DFT results

1. Ca2BrCl3 (space group Pm): PET-OMat-S (machine-learned potential) θD from elastic constants 237.9 K
2. CuFeTi2O6 (space group R3): HSEsol theoretical largest spacing between adjacent energy levels near the Fermi level 1.357 eV, theoretical energy separation between the highest filled and lowest empty states 1.357 eV, maximum atom-resolved spin moment 4.002 μB
3. GaBBi2 (space group P3m1, no. 156), neutral V_Ga defect, 36-atom cell, from the pure elements: PET-OMat-S (machine-learned potential) energy of formation -0.28 eV
4. Al2PAs (11-20) (space group R3m, no. 160), 3.9 Å film: WC E_vac − E_CBM 3.97 eV
5. Hf2Si3C5 (space group P3m1, no. 156), N_C defect (site 5 of 5), 1 in 15: PBEsol cell length a 3.242 angstrom, unit-cell edge length c 13.65 angstrom, mean distance between the dopant and its 4 nearest neighbours 1.971 angstrom, change in average atomic volume -0.632 %
6. Sb2OTe2 (space group C2/m, no. 12), isolated sheet, 2 layers: PBE+D3(BJ) theoretical band gap 0.39 eV
7. barium strontium oxide (BaSrO2) (space group R-3m, no. 166): PET-OMat-S+D3(BJ) (machine-learned potential) volume per atom 19.3 Å^3/atom
8. rock-salt LiI (110), 8.5 Å film: PBEsol surface energy γ 0.22 J m-2
9. TiCo6Ge6 (space group P6/mmm), (10-11) surface, 7.6 Å film: r2SCAN (remark: doubtful: it includes the strain energy of another functional's geometry) surface energy γ 1.68 J m-2
10. BaCo2AsPO8 (space group R3): PBE maximum atom-resolved spin moment 2.587 μB, energy of mixing ΔE_mix (reference states: BaCo2As2O8 and BaCo2P2O8, both in space group R-3) 2.606 meV atom⁻¹
11. Zr2HfS2Se2Te2 (space group C2, no. 5), Sb_Zr defect (site 1 of 2), 1 in 6: rVV10 density of states N(E) averaged over approximately EF ± 0.4 eV 0.239 states/eV per atom
12. LiAg2 intermetallic (space group P2/m, no. 10), (001) face, 13.8 Å film: MACE-MPA-0 (machine-learned potential) surface energy γ 0.71 J m-2
13. Cr (space group Im-3m), (001) surface, 8.5 Å film: PBEsol (remark: doubtful) surface energy γ 4.02 J m-2 [measured: Cr (Im-3m): mean surface energy = 2.3 J/m² (solid at melting point)]
14. GeSi7 (space group R3, no. 146), neutral V_Ge defect, 32-atom cell, Si-rich: PBEsol energy of formation 2.66 eV
15. tantalum sulfide (TaS2), isolated sheet: HSE06 (remark: doubtful: this k-mesh is coarse for a metal) WF 6.02 eV
16. nickel bromide (NiBr2), S_Br defect in a sheet, 1 in 24: r2SCAN (remark: doubtful) WF 6.17 eV
17. InAs (space group Imm2), under +2.25% of biaxial strain in the (110) plane: PBE cell length a 4.316 angstrom, unit cell dimension b 4.463 angstrom, unit-cell edge length c 6.312 angstrom
18. hafnium titanium carbide (HfTiC) (space group Cmmm, no. 65): MACE-MPA-0 (machine-learned potential) volume per atom 14.6 Å^3/atom
19. magnesium cadmium oxide (Mg2Cd3O5) (space group C2/m, no. 12), neutral V_O defect (next to 2 Cd and 4 Mg), 30-atom cell: PBE average displacement of first-nearest-neighbor atoms away from the defect site -0.089 angstrom, maximum host-atom displacement Δr_max 0.716 angstrom
20. yttrium titanium aluminum nitride (Y2TiAlN4) (space group P-42m, no. 111): r2SCAN (remark: doubtful: it includes the strain energy of another functional's geometry) formation energy from the elements -1.49 eV/atom
21. Zn5S3Se2 (11-20) (space group R3m, no. 160), 5.7 Å film: LDA theoretical direct band gap 2.331 eV
22. In2Bi intermetallic (space group P-6m2, no. 187): PBE formation energy from the elements 0.02 eV/atom
23. Sb4Se3Te3 (space group C2/m): MACE-MPA-0 (machine-learned potential) polycrystalline shear modulus in the Voigt-Reuss-Hill approximation 11.26 GPa, E_Hill 28.42 GPa, ν_VRH 0.262, isotropic aggregate VP 2.462 km s⁻¹, shear sound speed (polycrystalline) 1.399 km s⁻¹, θD from elastic constants 145.9 K
24. GdFeO3-type ZrBaS3: PET-OMat-S (machine-learned potential) volume per atom 25.4 Å^3/atom
25. lithium palladium oxide (Li2PdO2) (space group Immm, no. 71), N_O defect, 6.25% N: PBE net μ_spin per cell 1 μB, maximum atom-resolved spin moment 0.369 μB
26. Ga4AlAs5 (space group Cm), neutral Ga vacancy (site 3 of 4), 30-atom cell: PBE average displacement of first-nearest-neighbor atoms away from the defect site -0.221 angstrom, maximum host-atom displacement Δr_max 0.277 angstrom
27. Fe2GeSi (010) (space group Pmn2_1, no. 31), 11.0 Å film: PBEsol surface energy γ 2.24 J m-2
28. Mo3WS4Se4 (space group P3m1, no. 156): PBE+D3(BJ) cell length a 3.211 angstrom, unit-cell edge length c 24.85 angstrom
29. gallium scandium nitride (Ga5ScN6) (space group R3, no. 146), neutral N_i defect, 24-atom cell: HSE06 theoretical largest spacing between adjacent energy levels near the Fermi level 1.726 eV, theoretical energy separation between the highest filled and lowest empty states 1.726 eV, net μ_spin per cell 1 μB, maximum atom-resolved spin moment 0.317 μB
30. Al2InBSb4 (11-20) (space group R3m, no. 160), 10.5 Å film: PBE E_vac − E_CBM 4.14 eV
31. Fe2RuPb intermetallic (space group Fm-3m, no. 225), (110) face, 6.5 Å film: PBEsol magnetization M 1.61 Bohr magnetons per atom
32. Hg3MgGe2Se8 (space group C2, no. 5): optB88-vdW formation energy from the elements -0.45 eV/atom